Computed values

When Na2LiInBr4 in Cmcm is calculated with r2SCAN+rVV10, the occupation n_5s per In atom is 1.9, the occupied In 5s band centre relative to the VBM is -2.05 eV, the occupation n_5p per In atom is 0.8, the occupation n_4p per Br atom is 5.6 and the occupied Br 4p band centre relative to the VBM is -1.89 eV.